thermal ALD of Rh on Rh(111) from RhCp(CO)2, then HI, then H2, doses: 10 Pa for 2 s then 100 Pa for 10 s then 100 Pa for 10 s, with 5 s purges
functional: a mean-field microkinetic model on rev-vdW-DF2 (worse than guessing on published processes)
remark: this model missed its lab check; the model has no sink for the precursor's carbon, so any that stays limits growth; no sign that the precursor is stable; the precursor may go on decomposing, so the real window may end far lower; the film may be impure; by-products leave only because the model's crowding weakens their binding
maximum deposition temperature within the ALD window, scanned from 50 to 400 °C: 400 °C

thermal ALD of Ir on Ir(111) from Ir(EtCp)(chd), then N2O, doses: 10 Pa for 2 s then 100 Pa for 10 s, with 5 s purges, chd: 1,3-cyclohexadiene
functional: a mean-field microkinetic model on optB88-vdW//rev-vdW-DF2 (worse than guessing on published processes)
remark: this model missed its lab check; the model has no sink for the precursor's carbon, so any that stays limits growth; no sign that the precursor is stable; near this end, the outcome rests on a by-product's vapour pressure, which is very unsure
maximum deposition temperature within the ALD window, scanned from 50 to 400 °C: 375 °C

thermal Ru ALD (Ru(acac)2(CO)₂ + O₂) on Ru(0001), doses: 10 Pa for 2 s then 100 Pa for 10 s, with 5 s purges, acac: acetylacetonate
functional: a mean-field microkinetic model on r2SCAN+rVV10//rev-vdW-DF2 (worse than guessing on published processes)
remark: this model missed its lab check; the model has no sink for the precursor's carbon, so any that stays limits growth; no sign that the precursor is stable
maximum deposition temperature within the ALD window, scanned from 50 to 400 °C: 400 °C